First-principles data

## InSnO3 in P-31m, -2.4% biaxial strain in the (0001) plane, other dimensions held
mTASK results
calculated smallest direct gap: 2.889 eV